Calculated properties

crystal & case & functional & remark & ¹⁷O quadrupole coupling constant (C_Q) [MHz] & quadrupolar asymmetry \\
\hline
low-density amorphous structure of InGaZnO₄ at 5.53 grams per cubic centimetre & O atom (bonded to 3 In and 1 Zn; 3.35 Å from the defect) at an O vacancy holding one H (charge +1; as H on metal; the missing O was bonded to 1 Ga and 2 Zn; nearest metals Ga at 1.7 Å, Zn at 2.0 Å, Ga at 3.0 Å, Zn at 3.1 Å and Ga at 3.7 Å) & r2SCAN & such values missed their lab check; a learned potential made the glass & -2.54 & 0.66 \\